When an O atom (bonded to 3 In; 3.07 Å from the defect) at interstitial H (charge -1; as H on metal; nearest metals Ga at 1.5 Å, In at 3.0 Å, Ga at 3.2 Å, Ga at 3.4 Å and Ga at 3.5 Å) in low-density a-InGaZnO4 model with ρ = 4.75 g·cm⁻³ is calculated with HSE06 on r2SCAN geometries (remark: such values missed their lab check; a learned potential made the glass; usually not the lowest form at this charge), the ¹⁷O NMR quadrupolar coupling parameter C_Q is 5.38 MHz.